Simulation summary

Formula, Symmetry, System, Functional, Remark, Result
In3Ga21Te10Br2S12, P31m, middle pair, PET-OMat-S+D3(BJ) (machine-learned potential), -, pair binding energy (negative = bound) 0.482 eV
Ta₂IrAl₃, P6₃/mmc, "neutral v_Ir, 36-atom supercell", GGA-PBEsol, -, DOS within ~0.4 eV of E_F 0.557 states/eV per atom
L10 AuCu, -, "Mn_Cu, 1 in every 16 substituted", GGA-PBEsol, doubtful, substitution energy E_sub 0.26 eV
Y₂NiSi₂, C2/m, -, DFT-LDA, doubtful: it includes the strain energy of another functional's geometry, formation energy per atom -0.90 eV/atom
ZrTa₂C, Cmmm, -, r²SCAN, -, atomic volume 16.3 Å3/atom
Sr₄MgZnSb₄, Cm, -, r²SCAN, -, atomic volume 33.3 Å3/atom
Si₅CGe₄, Cm, "In_Si (site 4 of 5), 1 in every 20 substituted", r²SCAN, -, DOS within ~0.4 eV of E_F 0.113 states/eV per atom
LiHg2AlSe4, I-4, "Zn substituting for Hg (site 1 of 2), 1 in 10", HSE, -, substitution energy E_sub -1.09 eV